bare (001) surface of C54-TiSi2, surface Ti atom (bonded to 8 Si, and to S of the adsorbate; level with the adsorbate-free surface's top heavy atom) beside intact adsorbed COS, adsorbed at a surface density of 0.64 × 10¹⁴ per cm² / r²SCAN on r²SCAN+rVV10 geometries (remark: the thin slab distorts; the surface is metastable, as it has a lower form; partly dissociated, with a bond stretched by over 18%) / Q_Bader of Ti (ground state): 1.28 e / Bader charge on Ti in the core-hole state, including the charge of the hole: 0.87 e
transition state for diffusion of H into the Si-terminated hexagonal MoSi2(10-11) surface, H areal density 1.4 nm⁻², path endpoints: lowest-energy subsurface sites ≤ 2.15 Å and 2.15–4.3 Å deep / rev-vdW-DF2 / maximal displacement magnitude among host atoms: 0.26 angstrom / elastic strain energy stored in the host lattice: 0.34 eV
breakup of Co(acac)* into adsorbed Co and adsorbed acac on Co/Si-terminated CoSi2(110), acac: acetylacetonate / RPBE//rev-vdW-DF2 (remark: the barrier may be too low, as DFT didn't follow the whole path) / energy barrier for the surface reaction from the adsorbed initial state: 0.62 eV
SiO2 on the polar planes of GaN, Ga atom (bonded to 3 N at 1.87 to 1.89 Å; 6.6 Å from the defect's centre; 1.0 Å into the GaN from the interface at the Ga face (0001) of GaN) at an O vacancy with added H (charge +3; 1.6 Å into the amorphous SiO2 from the interface at the Ga face (0001) of GaN) in a stack / HSE06 (remark: one small model of the interface; atoms move off their sites; the passivant doesn't stay bonded at the defect) / IAO atomic charge of gallium in the electronic ground state: 0.97 e
InAlP2(P-4m2):S_P 1.56%, 3.4×10²⁰ cm⁻³, chemically ordered alloy, periodic neutral impurities, r2SCAN lattice of the undoped host, spin-orbit coupling neglected / TASK on r²SCAN geometries (remark: not checked against measurements) / EC at 0.21 of ΓZ minus E_CBM (undoped host): 0.109 eV / shift on doping of the conduction valley located 0.21 of the way from Γ to Z relative to the conduction band minimum: -0.001 eV / conduction valley energy at R relative to the CB edge, undoped host: 0.103 eV / change on doping of the conduction-band valley energy at R relative to EC: 0.014 eV
reaction Rh(cod)(Cp)* → Rh(cyclo[CH2CH2CHCHCH2CHCHCH])(Cp)* + H* on Rh(211) precovered with 11.2 H per nm², 1.78 nm² cell, cod: 1,5-cyclooctadiene / optB88-vdW//rev-vdW-DF2 (remark: the same calculation in rev-vdW-DF2 missed its lab check on clean surfaces' barriers; the barrier may be too high, as the path starts above the reactants' lowest state) / transition-state energy relative to the gas-phase reactant: -1.43 eV / coverage-induced shift of the transition-state energy from its clean-surface value, both relative to the gas phase: 1.13 eV
aqueous conversion of [As(C3H2O4)(OH)2]⁻ (seesaw, singlet, ligand bound by 2 carboxyl O) to [As(C3H2O4)(OH)2]⁻ (trigonal pyramidal, singlet, ligand bound by 1 carboxyl O), ligand, in any protonation state: malonate / LC-ωPBE-D3(BJ)/SMD//B3LYP-D4 with no outer waters (remark: not checked against measurements) / standard-state Gibbs free energy change (25 °C): 6.4 kJ/mol
layered hexagonal (held flat) GaN with Mg on 16.7% of the cation sites and Sn on 16.7% of the cation sites, stress-free, one quasi-random Ga32Mg8Sn8N48 cell / HSE06 on r²SCAN+rVV10 geometries (remark: not checked against measurements) / VBM position with the wurtzite VBM as zero, anion-aligned: 0.34 eV / CBM relative to wurtzite CBM (aligned at the anions): 0.13 eV
wurtzite GaN [P63mc], Li on Ga's site next to Sc on Ga's site, charge -2, Cs symmetry, local vibrational mode: the 9th highest of 9, in a phonon gap / r²SCAN / mode kinetic energy fraction on the defect Li: 0.37 / fraction of the mode's kinetic energy on one N atom 2.05 Å from the defect Li atom: 0.23 / mode KE fraction on one nearby Ga: 0.07 / fraction of the mode's kinetic energy on one N atom 2.03 Å from the defect Li atom: 0.04 / mode KE fraction on one nearby Sc: 0.03 / angle of the mode eigenvector to the crystallographic c axis at the defect's lithium atom: 50 °
Y2O3(111) (bixbyite), fluorinated with 9.3 F atoms per nm², etch step *YF2 + HF(g) → *YF2-F + H (on 1 O) (HF splitting its H-F bond), before the step the site Y has bonds of 2.20, 2.22, 2.28 and 2.33 (to O) and 2.29 and 2.38 Å (to F), 1.94 nm² slab cell / r²SCAN+rVV10 (remark: the surface has many forms, and lower ones may exist) / ΔZPE for reactant adsorption: 0.09 eV / ΔE_ZPE for forming the product from the separated reactants: 0.10 eV
the transition state of the gas-phase abstraction SiCl(CH3)3 + CF3 → SiCl(CH2)(CH3)2 + CHF3, doublet path / ωB97X-D3(BJ) / imaginary-mode wavenumber (magnitude): 1825 cm^-1 / net charge of the first reactant fragment from Hirshfeld population analysis: 0.04 e / Nα − Nβ on the first reactant fragment: 0.51
Ir(acac)(CO)2* → Ir(CO)2* + acac* step on Ir(111) with 5.6 CO per 100 Å² preadsorbed, 1.61 nm² cell, acac: acetylacetonate / rev-vdW-DF2 (remark: this method missed its lab check on clean surfaces' barriers; DFT didn't follow the whole path; it binds differently on the clean surface) / coverage-induced shift of the transition-state energy from its clean-surface value, both relative to the gas phase: 0.75 eV